* an extra Au atom in amorphous As2Se3, charge +3, mean over cells' lowest sites: r²SCAN (remark: this method missed its lab check; a learned potential made the glass; the guest binds to a flaw of the glass in some cells) d_NN of Au 2.42 Å
* copper (Fm3̄m), substitutional Au on the Cu site at the 1/2⟨110⟩ 60° dislocation, Burgers vector b = 1/2⟨110⟩, ξ = ⟨110⟩, glide on (111), linear defect density of 1 per 7.6 Å: GGA-PBEsol distance between Au and its closest neighboring atom in the bulk 2.57 Å, Löwdin charge of Au in the bulk 0.14 e